{"compound": "otherwise H-covered Si(110)", "system": "reaction SnCl3* + H* → SnCl2* + HCl(g) (elimination from an adsorbed fragment; the group's Cl leaves with the other site's H, and its Sn atom bonds to that site) at two bonded surface atoms (Ge-SnCl3 and Ge-H), 1.25 nm² cell", "method": "r2SCAN+rVV10", "newly formed Sn–Ge bond distance in the final state [angstrom]": 2.65}